Calculations on Zr2CuGe (P4/mmm) with N12 (remark: without LO-TO splitting) yield a top zone-centre optical mode of 259 cm⁻¹.
With DFT (PBEsol), we obtain for CsNaAuBi (Ama2) (remark: doubtful) a CBM effective mass of 0.21 m_0.
With MACE-MPA-0 (machine-learned potential), we obtain for monoclinic Ta6C5 (C2/m) a G_VRH of 172.3 GPa, a Young's modulus (Voigt–Reuss–Hill average) of 433.8 GPa, a Hill-averaged Poisson ratio of 0.259, a longitudinal sound velocity vl (polycrystalline) of 6.048 km/s, a shear sound speed (polycrystalline) of 3.450 km/s and a Debye temperature from elastic wave velocities of 499.3 K.
With r2SCAN meta-GGA, we obtain for NaAcPb2Se3S (Immm) an enthalpy of formation of -1.37 eV per atom.
Calculations on Ni3PdSi8 (Pm-3m) with r2SCAN meta-GGA yield an atomic volume of 13.8 Å³/atom.
With GFN1-xTB (tight binding), we obtain for orthorhombic BAl3P2As2 (Pmm2) a G_VRH of 28.99 GPa, a Young's modulus (Voigt–Reuss–Hill average) of 77.91 GPa, a Hill-averaged Poisson ratio of 0.344, an estimated Vickers hardness (empirical correlation) of 4.377 GPa, a longitudinal sound velocity vl (polycrystalline) of 6.079 km/s and a shear sound speed (polycrystalline) of 2.965 km/s.
With r2SCAN meta-GGA, we obtain for orthorhombic TaZrSi (Fmmm) an EPC constant λ of 0.364 and an electron mean free path λ (300 K) of 5.837 nm.
With HISS, we obtain for CuAl2-type AgIn2 (remark: without LO-TO splitting) a top zone-centre optical mode of 182 cm⁻¹.